DFT results

crystal, symmetry, system, functional, mean density of states in a window of roughly ±0.2 eV centred on EF [states/eV per atom]
NiRu4Hf5, "P4/mmm, tetragonal", "(110) slab, 9.0-Å-thick slab", HISS, 0.520